PW6B95-D3(BJ)//ωB97X-D3(BJ) run on oxidative addition RhCl(CO)(g) + PH3(g) → RhH(PH2)Cl(CO)(g) (remark: the same calculation in ωB97M-V missed its lab check on activation energies) finished: singlet TS enthalpy relative to isolated reactants (T = 298 K) = -77.9 kJ mol⁻¹
ωB97M-V//ωB97X-D3(BJ) (ωB97X-V for some structures) run on gas-phase ligand exchange between WHCl4 and SiH4 to form WH2Cl3 and SiH3Cl (remark: not checked against measurements; strong spin-orbit coupling is left out) finished: enthalpy of the doublet transition state relative to the separated reactants at 298 K = 37.6 kJ mol⁻¹
PW6B95-D3(BJ)//ωB97X-D3(BJ) run on gas-phase ligand exchange between WOF4 and GeH4 to form WH(O)F3 and GeH3F (remark: not checked against measurements) finished: singlet TS enthalpy relative to isolated reactants (T = 298 K) = 100.9 kJ mol⁻¹
r2SCAN-D4//ωB97X-D3(BJ) run on gas-phase ligand exchange TiH(CH3)Cp2 + SiH4 → TiH2Cp2 + SiH3CH3 (remark: not checked against measurements) finished: singlet TS enthalpy relative to isolated reactants (T = 298 K) = 50.6 kJ mol⁻¹
ωB97M-V//ωB97X-D3(BJ) run on reaction CpIn(g) + N2H4(g) → In(NH2NH)(g) + C5H6(g) (remark: this method missed its lab check on activation energies; the saddle lies below the separated products) finished: singlet TS enthalpy relative to isolated reactants (T = 298 K) = 107.6 kJ mol⁻¹
CCSD(T)//ωB97X-D3(BJ) run on gas-phase ligand exchange between RuOF4 and BCl3 to form RuOClF3 and BCl2F (remark: not checked against measurements; part of the path wasn't followed, so the barrier may be higher; its basis overbinds saddles with such heavy atoms, so the barrier is probably too low) finished: singlet TS enthalpy relative to isolated reactants (T = 298 K) = 14.2 kJ mol⁻¹
r2SCAN-D4//ωB97X-D3(BJ) run on gas-phase protolysis Co(EtCp)2 + N2H4 → Co(NH2NH)(EtCp) + EtCpH, EtCpH: 1-ethylcyclopentadiene (remark: the same calculation in ωB97M-V missed its lab check on activation energies; the saddle lies below the separated products) finished: enthalpy of the doublet transition state relative to the separated reactants at 298 K = 92.2 kJ mol⁻¹
ωB97M-V//ωB97X-D3(BJ) run on gas-phase ligand exchange between TaHF4 and SiH4 to form TaH2F3 and SiH3F (remark: not checked against measurements) finished: singlet TS enthalpy relative to isolated reactants (T = 298 K) = 78.8 kJ mol⁻¹